First-principles data

Task: estimate the DFT-r2SCAN result for tetragonal W-Cr compound W<sub>3</sub>Cr<sub>2</sub> (P4/mmm, tetragonal).
Answer: resistivity × MFP, worst axis 14.1 ×10⁻¹⁶ Ω m² and transport spin polarisation -32 %

Task: estimate the DFT-r2SCAN result for hexagonal Cu<sub>3</sub>SSe (P6<sub>3</sub>mc, hexagonal).
Answer: resistivity × MFP, worst axis 19.5 ×10⁻¹⁶ Ω m²

Task: estimate the DFT-r2SCAN result for tetragonal Y-Zn-Al compound YZnAl<sub>3</sub> (I4mm, tetragonal).
Answer: resistivity × MFP, worst axis 20.7 ×10⁻¹⁶ Ω m²

Q: What does DFT-r2SCAN give for MgCuAu4Al2 (R-3m, No. 166)?
A: The resistivity × MFP, worst axis is 10.2 ×10⁻¹⁶ Ω m².

Task: estimate the DFT-r2SCAN result for tetragonal Ba-Pd-Zn-Sn compound Ba<sub>2</sub>Pd<sub>4</sub>Zn<sub>3</sub>Sn (P-4m2, tetragonal).
Answer: resistivity × MFP, worst axis 44.2 ×10⁻¹⁶ Ω m²

Q: What does DFT-r2SCAN give for Sc5Ir2Au2 (Cmce)?
A: The resistivity × MFP, worst axis is 38.0 ×10⁻¹⁶ Ω m².

Task: estimate the DFT-r2SCAN result for hexagonal Y-Pt-Ga compound Y<sub>3</sub>PtGa<sub>5</sub> (P-62m, hexagonal).
Answer: resistivity × MFP, worst axis 44.7 ×10⁻¹⁶ Ω m²

Q: What does DFT-r2SCAN give for tetragonal Nb-Mn compound Nb<sub>2</sub>Mn (I4/mmm, tetragonal)?
A: The resistivity × MFP, worst axis is 15.9 ×10⁻¹⁶ Ω m².

Task: estimate the DFT-r2SCAN result for Sc5Co4Ni (P4/mmm).
Answer: resistivity × MFP, worst axis 17.0 ×10⁻¹⁶ Ω m² and transport spin polarisation 59 %

Q: What does DFT-r2SCAN give for hexagonal ordered Sr<sub>0.5</sub>Ca<sub>0.5</sub>Pd<sub>2</sub>In (P-6m2, hexagonal)?
A: The resistivity × MFP, worst axis is 26.2 ×10⁻¹⁶ Ω m².

Task: estimate the DFT-r2SCAN result for Pt3InGa2 (P21/m).
Answer: resistivity × MFP, worst axis 30.1 ×10⁻¹⁶ Ω m²

Q: What does DFT-r2SCAN give for orthorhombic gold indium germanide (Au<sub>4</sub>In<sub>3</sub>Ge) (Pmm2, orthorhombic)?
A: The resistivity × MFP, worst axis is 20.1 ×10⁻¹⁶ Ω m².

Task: estimate the DFT-r2SCAN result for tetragonal Mo-Pt-Al compound MoPt<sub>6</sub>Al (P4/mmm, tetragonal).
Answer: resistivity × MFP, worst axis 27.2 ×10⁻¹⁶ Ω m² and transport spin polarisation 49 %

Q: What does DFT-r2SCAN give for monoclinic Rh-Pt-Cu compound Rh<sub>4</sub>Pt<sub>3</sub>Cu (C2/m, monoclinic)?
A: The resistivity × MFP, worst axis is 10.6 ×10⁻¹⁶ Ω m².

Task: estimate the DFT-r2SCAN result for tetragonal titanium cobalt boride (Ti<sub>2</sub>CoB<sub>2</sub>) (P4/mbm, tetragonal).
Answer: resistivity × MFP, worst axis 18.3 ×10⁻¹⁶ Ω m² and transport spin polarisation 53 %

Q: What does DFT-r2SCAN give for hexagonal Ba-Pt-Zn compound Ba<sub>2</sub>Pt<sub>7</sub>Zn<sub>12</sub> (P-6, hexagonal)?
A: The resistivity × MFP, worst axis is 39.6 ×10⁻¹⁶ Ω m².